[PBEsol] Ni3Sn2In (space group Cmcm): E_form = -0.2 eV atom⁻¹
[r2SCAN+rVV10] ZnTi2Te4 (space group C2/m): E_form = -0.7 eV atom⁻¹
[LDA] ordered LuSe0.8S0.2 (space group I4/mmm) (remark: doubtful: it includes the strain energy of another functional's geometry): E_form = -1.7 eV atom⁻¹
[PET-OMat-S (machine-learned potential)] ordered SnHgSe1.5Te0.5 (space group R3m): E_form = -0.2 eV atom⁻¹
[MACE-MPA-0 (machine-learned potential)] Mo4CoPt2Ni (space group Amm2): E_form = -0.1 eV atom⁻¹
[PET-OMat-S (machine-learned potential)] BaSrZn6In (space group P-3m1), P-3m1 order with 100% unlike pairs: E_form = -0.2 eV atom⁻¹
[rSCAN] Ir3Ag4Cu (space group P2/m) (remark: doubtful: it includes the strain energy of another functional's geometry): E_form = 0.4 eV atom⁻¹
[PBEsol] Sn3WN6 (space group Cmc21): E_form = 0.1 eV atom⁻¹
[HSE06] Ba4RhAg3 (space group R-3m): E_form = -0.2 eV atom⁻¹
[rev-vdW-DF2] In2GeCl6 (space group P-3m1): E_form = -1.0 eV atom⁻¹
[LDA] TiMoTaSe6 (space group P3m1): E_form = -0.8 eV atom⁻¹
[r2SCAN] Co2PtNiSi2 (space group P-4m2): E_form = -0.4 eV atom⁻¹
[r2SCAN] Au7Ni2In2 (space group C2/m): E_form = 0.1 eV atom⁻¹
[PBEsol] Cu2RhAl3 (space group P4/mmm): E_form = -0.5 eV atom⁻¹
[rSCAN] TaRhAl5 (space group P4/mmm): E_form = -0.5 eV atom⁻¹
[TM] Ag12In3Au (space group Im-3m) (remark: doubtful: it includes the strain energy of another functional's geometry): E_form = -0.1 eV atom⁻¹
[r2SCAN+rVV10] C6H8Cl2N2Ni (space group P2/c): E_form = -0.3 eV atom⁻¹
[PET-OMat-S+D3(BJ) (machine-learned potential)] LiBGeS4 (space group C2): E_form = -0.6 eV atom⁻¹
[PBEsol] ordered In0.25Al0.75As0.875Sb0.125 (space group P3m1): E_form = -0.3 eV atom⁻¹
[N12] LuSbO4 (space group I41/amd): E_form = -2.2 eV atom⁻¹
[LAK] Ga5Al3PSb7 (space group Pmm2) (remark: doubtful: it includes the strain energy of another functional's geometry): E_form = -0.3 eV atom⁻¹
[AM05] PbHg6Te7 (space group R3m): E_form = -0.2 eV atom⁻¹
[SCAN] Hf3WO8 (space group P-4m2) (remark: doubtful: it includes the strain energy of another functional's geometry): E_form = -3.3 eV atom⁻¹
[PBEsol] SrCoNiP2 (space group F222), atomic ordering with F222 symmetry: E_form = -0.9 eV atom⁻¹